{"compound": "Si diffusing along the Σ7 (321) grain boundary with symmetric tilt about [1̄11] in face-centred cubic Rh", "method": "r²SCAN", "remark": "this method missed its lab check", "energy barrier for migration along [1̄11] of the pair formed by Si on a Rh site and a Rh vacancy [eV]": 1.32, "energy barrier for migration along [14̄5] of the pair formed by Si on a Rh site and a Rh vacancy [eV]": 1.46, "energy barrier for Si interstitial or interstitialcy migration along [14̄5] [eV]": 2.41}